Computed values

crystal, space group, case, method, remark, result
zircon-type ZrSiO4, -, "Ta_i defect, at the global minimum of its migration energy profile", DFT-PBEsol, the supercell may bias an open shell's anisotropy; not checked against measurements, "lowest principal value of the elastic dipole (positive if it expands the crystal) (charge +2, Fermi level at the valence band top) 12.3 eV; middle principal value of the elastic dipole (positive if it expands the crystal) (charge +2, Fermi level at the valence band top) 14.7 eV; highest principal value of the elastic dipole (positive if it expands the crystal) (charge +2, Fermi level at the valence band top) 30.3 eV"
HZO, Pc, "Y_Hf–La_Hf, atomically ordered alloy, global-minimum geometry for each charge state q", DFT-r2SCAN, the pair may not be bound; not checked against measurements, "lowest principal value of the elastic dipole (positive if it expands the crystal) (charge -2, Fermi level at the valence band top) 23.1 eV; middle principal value of the elastic dipole (positive if it expands the crystal) (charge -2, Fermi level at the valence band top) 34.6 eV; highest principal value of the elastic dipole (positive if it expands the crystal) (charge -2, Fermi level at the valence band top) 37.2 eV"
alpha-quartz silica, -, "Mg_Si–F_O, lowest-energy configuration for each charge state", DD-r2SCAN, not checked against measurements, "lowest principal value of the elastic dipole (positive if it expands the crystal) (charge -1, Fermi level at the valence band top) 1.3 eV; middle principal value of the elastic dipole (positive if it expands the crystal) (charge -1, Fermi level at the valence band top) 2.5 eV; highest principal value of the elastic dipole (positive if it expands the crystal) (charge -1, Fermi level at the valence band top) 7.9 eV"
4H-silicon carbide, -, "Be_Si–B_Si, lowest-energy configuration for each charge state", DFT-HSE06, not checked against measurements, lowest principal value of the elastic dipole (positive if it expands the crystal) (charge 0) -15.2 eV; middle principal value of the elastic dipole (positive if it expands the crystal) (charge 0) -7.8 eV; highest principal value of the elastic dipole (positive if it expands the crystal) (charge 0) -2.4 eV